Compound	Space group	Functional	Bulk modulus [GPa]
HfZr3Sn2As2	P3m1	GGA-PBEsol	112
Fe5GaAl4	P4/mmm	SevenNet-l3i5 (machine-learned potential)	181
monoclinic Ca4SbBr5	C2/m	GGA-PBEsol	18
AlLiF6	Fm-3m	SevenNet-l3i5 (machine-learned potential)	39